With r²SCAN-D4//ωB97X-D3(BJ), we obtain for O atom elimination from SbOCl upon gas-phase electron capture to leave the SbCl⁻ anion (remark: not checked against measurements) a 0 K thermochemical threshold energy of 3.06 eV.
Calculations on the gas-phase ion-pair formation e⁻ + C6H5Cl → C6H4Cl⁺ (SMILES Clc1[c]cccc1) + H⁻ + e⁻ (parent molecule: chlorobenzene) with ωB97M-V//ωB97X-D3(BJ) (remark: not checked against measurements) yield a 0 K thermochemical threshold energy of 12.68 eV.